Compound & Space group & Case & Functional & Remark & Rigid ΔW$_{sep}$ per Al atom (doped minus pure crystal) [eV] & Critical stress σ$_c$ for rigid cleavage, estimated at the r²SCAN peak-stress opening [GPa] & Relative shift of the maximum traction from the pure-crystal value, estimated at the opening of maximum traction in r2SCAN [%] \\
\hline
CoSi$_2$ & Fm$\bar{3}$m & decohesion at a (111) layer of aluminum atoms substituting for cobalt, fluorite lattice, Al sheet at 2.05 per nm² = 1 per 4 2D primitive cells, neutral cell, interplanar spacing at the cut 1.53 Å, Si termination on both cleaved faces & r2SCAN+rVV10 on r2SCAN geometries & not checked against measurements & -0.73 & 30.6 & -3.7 \\